DFT results

CsMgSc23Hf6Se32S16 in P2/m | r²SCAN+rVV10 | shear modulus G 16 GPa | modulus of elasticity 39 GPa
Sc2Se3 in Fddd | r²SCAN+rVV10 | average surface energy of the equilibrium crystal shape 0.63 J/m2 | percentage of total facet area from the dominant form in the equilibrium morphology 47 % | flatness of the Wulff construction 1.14 | particle elongation (Gibbs–Wulff construction) 1.05 | Wulff shape sphericity Ψ 0.85 | formation energy ΔE_f for a 5 nm crystallite -1.844 eV atom⁻¹
Li2MgGe in F-43m | r2SCAN meta-GGA | V/N 16 Å³/atom
AlGeAsO6 in P42nm | r2SCAN meta-GGA | mass density 5.52 g/cc | signed distance to the hull of all other phases (positive above) 3 meV per atom | cohesive energy E_c 5.10 eV atom⁻¹
NiCuSb2 in P-3m1, (10-10) surface, slab: large | r2SCAN meta-GGA | meta-GGA (r2SCAN) adsorption energy for *H 0.00 eV | ΔE_CO* (r2SCAN) -0.79 eV | r2SCAN adsorption energy of H relative to that of CO 0.79 eV
Ti4GeN2 in Cmcm | r2SCAN meta-GGA | bulk modulus K 201 GPa
CdS in C2/m | r²SCAN+rVV10 | shear modulus G 12 GPa | modulus of elasticity 33 GPa; vs measured: CdS (P63mc): Young's modulus 45 GPa; CdS (hexagonal, P63mc): shear modulus 15 GPa (293 K, polycrystal average from single-crystal data)
LiCu3SiSe4 in Pnma | r2SCAN meta-GGA | bulk modulus K 58 GPa
(103) Fe2Co surface in P4/mmm | RPBE | H adsorption energy (RPBE) -0.54 eV | N adsorption energy (RPBE) -0.72 eV | RPBE adsorption energy difference E_ads(H) − E_ads(N) 0.19 eV
Ca5Ir2ICl in I4/mcm, face: (0 0 1) | r2SCAN meta-GGA | A({001})/A_total from the Wulff construction 47 %
Ca2HfZrO6 in R3, neutral vacant O site (Va_{O}), O-rich growth conditions | r2SCAN meta-GGA | defect formation enthalpy ΔH_f 7.0 eV
BiNb2S4 in Pmc21 | r²SCAN+rVV10 | shear modulus G 21 GPa | modulus of elasticity 56 GPa
V3Ni9Cu3Ga in P21/m | r2SCAN meta-GGA | shear modulus G 87 GPa | modulus of elasticity 230 GPa
BN in F-43m | r2SCAN meta-GGA | shear modulus G 403 GPa | modulus of elasticity 901 GPa; vs measured: shear modulus 405 GPa (cubic, polycrystal, 298 K, binderless sintered, grain size 2-12 um), Young's modulus 890 GPa (cubic)
Mg2SnGeP4 in Pc | r²SCAN+rVV10 | ΔH_f -0.4 eV atom⁻¹
LuNiGa4 in Cmcm | r2SCAN meta-GGA | net magnetic moment μ 0.0 μB/atom